Computed values

Task: estimate the the study of doping limits (r²SCAN, against HSE06's band edges) result for AlAs8GaLi2Si4 (P-4, no. 81).
Answer: p-type doping limit relative to the valence band maximum 0.48 eV, n-type doping limit (E_CBM − EF) 0.28 eV and doping limit (lesser of n-type and p-type) 0.28 eV